Simulation summary

With r²SCAN+rVV10, we obtain for NbPdSe5 [Cmcm] a plasma frequency of 3.29 eV, a rms Fermi velocity of 6.80 ×10⁵ m/s, a resistivity times mean free path of 32.3 ×10⁻¹⁶ Ω m², a lowest plasma frequency of 0.58 eV, a highest plasma frequency of 4.52 eV and a resistivity times mean free path along best axis of 18.4 ×10⁻¹⁶ Ω m².
Calculations on Sr6Ag2Ga [Fmmm] with DFT-r2SCAN (remark: metallic, and in good metals electrons carry most of the heat) yield a bulk over shear modulus of 1.55, a longitudinal sound speed of 3.14 km/s, a transverse sound speed of 1.85 km/s, a mean sound speed of 2.05 km/s, a Debye temperature of 182 K and a minimum lattice thermal conductivity of 0.34 W/(m K).
With r²SCAN+U, we obtain for monoclinic ZnCoSi2O6 [C2/c] a volume of 11 Å³/atom.
Calculations on tetragonal Ca2NiPt3As4 [P-4m2] with DFT-r2SCAN yield a unscreened plasma energy of free electrons of 3.93 eV, a least unscreened plasma energy over polarisations of 3.25 eV, a lowest plasmon of 16.94 eV, a plasmonic quality −ε1/ε2 at 633 nm of 0.48, a sunlight absorbed by an opaque piece of 43 % and a daylight through a 10 nm film of 45 %.
Calculations on trigonal RbLiSiH6 [P312] with DFT-r2SCAN yield a r2SCAN gap without the coupling of 2.54 eV.
Calculations on CsAtO3 [R3m] with DFT-HSE06 yield a calculated least direct gap of 3.22 eV, a calculated band gap with spin-orbit coupling of 2.31 eV and a calculated least direct gap with spin-orbit coupling of 2.31 eV.
Calculations on Y2NiIrSi4 [Amm2] with DFT-r2SCAN yield a calculated band gap with spin-orbit coupling of 0.00 eV.
Calculations on tetragonal Pt2Ag2B [P4/mbm] with DFT-r2SCAN yield a unscreened plasma energy of free electrons of 4.45 eV, a least unscreened plasma energy over polarisations of 3.59 eV, a lowest plasmon of 1.48 eV, a width of clear window above plasmon of 0.00 eV, a sunlight absorbed by an opaque piece of 53 % and a daylight through a 10 nm film of 31 %.
Calculations on trigonal KAl(SeO4)2 [P-3] with DFT-r2SCAN yield a nearest neighbours (Se–O) of 1.61 Å, a nearest neighbours (Al–O) of 1.89 Å and a nearest neighbours (K–O) of 2.94 Å.
With DFT-r2SCAN, we obtain for monoclinic ScCuZn11 [C2/m] a resistivity times mean free path along worst axis of 17.0 ×10⁻¹⁶ Ω m².
With DFT-r2SCAN, we obtain for cubic Ti7MoN8 [Fm-3m] a volume of 10 Å³/atom.
With DFT-r2SCAN, we obtain for cubic MgHfCu2 [Fm-3m] a bulk modulus of 116 GPa.